Computed values

r2SCAN+rVV10 predicts that orthorhombic In(OH)F2 (space group Pnma, #62) has a ρ_calc of 4.96 g/cm3, a decomposition energy (negative if stable) of -5 meV per atom and a cohesive energy E_c of 4.10 eV per atom.
r2SCAN meta-GGA predicts that monoclinic Ga2TeSe2 (space group Cc, #9) has a static ε_r of 11.
the Bethe-Salpeter equation (on r2SCAN's bands) predicts that tetragonal Zn2SCl2 (space group I-4m2, #119) has a Bethe-Salpeter binding energy E_b of the first singlet exciton of 0.345 eV, a first bright exciton energy above S_1 of 0.000 meV and a first bright exciton's total oscillator strength of 1.98 per nm³.
r2SCAN meta-GGA predicts that orthorhombic Ca2Pd2Cd (space group Immm, #71) has an imaginary part of the interband dielectric function averaged over 800–2500 nm of 21.3, a ⟨σ_abs⟩/V over the 700–1350 nm band for a small sphere in H₂O of 7.5 μm² per μm³ and a ⟨σ_abs⟩/V over the 400–700 nm band for a small sphere in H₂O of 30.3 μm² per μm³.